Calculated properties

Task: estimate the DFT (PBEsol) result for cubic AgInSn (space group F-43m).
Answer: volume 26 Å³/atom

Q: What does DFT (PBE) give for gallium antimonide (+3% uniaxial strain along [110], other dimensions held)?
A: The energy relative to the unstrained cell is 6.579 meV/atom and the uniaxial stress, positive in tension is 2.409 GPa.